a free-standing (011) film of 8 cation layers cut from polar orthorhombic (Pca21) HfO2, polar axis c, 1×2 cell, with 1 × (OH⁻ added on the positive face and H⁺ added on the negative face) per 74 Å² cell
functional: LDA on r²SCAN+rVV10 geometries
remark: not checked against measurements; sensitive to the arrangement of H
vacuum level at the polarization's positive face minus that at its negative face: -0.50 eV

the reaction Hf(NH3)Br4* → Hf(NH3)Br3* + Br* on Hf/N-terminated HfN(100)
functional: optB88-vdW//rev-vdW-DF2
remark: this method puts whole depositions too far uphill; the program warned about an electronic state
reaction energy (each species adsorbed separately): 0.56 eV

H/Si(100)-(2×1) (1 ML, one H per dimer atom), reacted COS (inserted into a surface Si-Si bond), surface concentration Γ = 0.85 nm⁻²
functional: r²SCAN on r²SCAN+rVV10 geometries
remark: other products may be lower
shift of the vacuum level by the adsorbate (relative to the adsorbate-free surface): 0.64 eV

Cu in place of one Ta atom 3.7 Å below the N-terminated ε-TaN(10-11) surface
functional: r²SCAN+rVV10 on rescaled rev-vdW-DF2 geometries
remark: the same calculation in rev-vdW-DF2 missed its lab check on pure metals
substitution energy (Cu taken from solid Cu, Ta returned to solid Ta): 4.63 eV

HfI3 (space group P63/mcm)
functional: r²SCAN+rVV10//rev-vdW-DF2
remark: has imaginary modes; on a k-mesh that can miss the band edges
calculated band gap: 0.33 eV

SiO2 glass, one Kr atom, bottleneck of one cell, ring = 9 Si + 9 O, d(bottleneck center–nearest atom) = 2.18 Å in the unperturbed host, guest–host d_min = 2.70 Å for Kr···O
functional: r²SCAN on r²SCAN+rVV10 geometries
remark: not checked against measurements; a learned potential made the glass
barrier to permeation (highest point of the easiest path through the glass, relative to the free gas): 1.92 eV
barrier to diffusion (highest point of the easiest path through the glass, relative to the lowest site): 2.04 eV

In-Ga-Zn oxide (amorphous, 3:2:1 metal atomic ratio), O atom (bonded to 3 In; 3.13 Å from the defect) at an O vacancy holding one H (charge -1; as H on metal; the missing O was bonded to 2 In, 1 Ga and 1 Zn; nearest metals Ga at 2.1 Å, In at 2.1 Å, Zn at 2.4 Å, In at 2.5 Å and In at 3.6 Å)
functional: DFT (r2SCAN)
remark: such values missed their lab check; a learned potential made the glass; metals trap two of the electrons, and in HSE06 such forms are almost never as stable as charge +1; includes a lasting rearrangement of the glass
quadrupole coupling C_Q of ¹⁷O: 4.49 MHz
field-gradient asymmetry η: 0.45

vacuum-separated ZrO2 (010) slab containing 2 cation planes and constructed from the non-centrosymmetric orthorhombic structure (space group Pca2_1), polar axis: c, surface substitution: one O by 2 F, substitutions per face: 2, cell area: 27 Å²
functional: r²SCAN+rVV10
remark: not checked against measurements; the film left that phase as it relaxed, and what it became depends on the search
excess stress per face along the cell's 5.08 Å edge (positive if tensile): -0.05 N/m
excess stress per face perpendicular to the cell's 5.08 Å edge (positive if tensile): -1.23 N/m
magnitude of the shear excess stress per face along the cell's 5.08 Å edge: 0.00 N/m

In-Ga-Zn oxide (amorphous, 2:3:1 metal atomic ratio), In atom (bonded to 6 O; 3.97 Å from the defect) at interstitial H (charge +1; as a hydroxyl; nearest metals Ga at 2.4 Å, Zn at 2.8 Å, In at 2.8 Å, In at 3.4 Å and In at 3.5 Å)
functional: HSE06 on r²SCAN geometries
remark: such values missed their lab check, which had only other elements; a learned potential made the glass
quadrupole coupling C_Q of ¹¹⁵In: -235 MHz

a free-standing (011) film of 8 cation layers cut from polar orthorhombic (Pca21) Hf0.5Zr0.5O2, polar axis c, Hf and Zr in alternate planes, with 1 × (OH⁻ added on the positive face and H⁺ added on the negative face) per 37 Å² cell
functional: one-shot HSE06 on r²SCAN+rVV10 orbitals and geometries
remark: this method missed its lab check; sensitive to the arrangement of H; the k-mesh can miss a band edge
ionisation energy (from the bulk band edge, polarization's positive face): 8.15 eV
ionisation energy (from the bulk band edge, polarization's negative face): 6.90 eV

a 5-layer stack of BN in Ab Ca Ab Ca Ab stacking, sites lettered from the bottom, anions in capitals
functional: optB86b-vdW
remark: not checked against measurements
spacing between the facing atomic planes of layers 1 and 2 (from the bottom): 3.255 Å
spacing between the facing atomic planes of layers 2 and 3 (from the bottom): 3.247 Å
spacing between the facing atomic planes of layers 3 and 4 (from the bottom): 3.247 Å
spacing between the facing atomic planes of layers 4 and 5 (from the bottom): 3.255 Å

RhCl(CO)2 adsorbed on Rh(111) precovered with 4.0 NH per nm², 1.01 nm² cell
functional: rev-vdW-DF2
shortest bond from adsorbate Rh to surface Rh: 2.55 Å
shortest bond from adsorbate C to surface Rh: 1.95 Å
shortest bond from adsorbate Cl to surface Rh: 2.48 Å
longest Rh-C bond length within the adsorbate: 2.00 Å
longest C-O bond length within the adsorbate: 1.19 Å
Rh-Cl bond length within the adsorbate: 2.44 Å

wurtzite GaN (space group P63mc), Cd on Ga's site, in its lowest form at each charge
functional: hybrid DFT (HSE06)
remark: not checked against measurements
transition level above the valence band top at a hydrostatic volume change of -1.5% (0/-1): 0.522 eV
transition level above the valence band top at a hydrostatic volume change of +1.5% (0/-1): 0.522 eV
transition level above the valence band top at -2% biaxial strain in the (001) plane (0/-1): 0.522 eV
transition level above the valence band top at +2% biaxial strain in the (001) plane (0/-1): 0.410 eV
transition level above the valence band top at -1% strain under uniaxial stress along [100] in the most favourable orientation (0/-1): 0.503 eV
transition level above the valence band top at +1% strain under uniaxial stress along [100] in the most favourable orientation (0/-1): 0.516 eV

solid Ta(C2H6NO)2(NMe2)3 (C2H6NO has SMILES CN(C)[O-]), molecular crystal, space group P21/c, 4 formula units per primitive cell
functional: PBE0-D4//rev-vdW-DF2
remark: the same calculation in rev-vdW-DF2 missed its lab check on differences between like compounds
static sublimation energy (no vibrations): 88.0 kJ/mol
sublimation enthalpy at 298 K (estimated as the static energy minus 2RT): 83.0 kJ/mol
D4 dispersion part of the static sublimation energy: 90.1 kJ/mol

elementary step CCHCC* + * → CHCC* + C* on Ru(0001)
functional: rev-vdW-DF2
remark: not checked against measurements
reaction energy (each species adsorbed separately): -0.09 eV

amorphous In-Ga-Zn oxide (In:Ga:Zn = 5:1:3), O atom (bonded to 1 In, 1 Ga and 2 Zn; 2.86 Å from the defect) at an O vacancy (charge +2; the missing O was bonded to 2 In, 1 Ga and 1 Zn; nearest metals In at 2.3 Å, In at 2.3 Å, Zn at 2.5 Å, Ga at 2.9 Å and In at 3.3 Å)
functional: LAK on r²SCAN geometries
remark: such values missed their lab check; a learned potential made the glass; the structure isn't a minimum in HSE06; includes a lasting rearrangement of the glass
quadrupole coupling C_Q of ¹⁷O: 2.89 MHz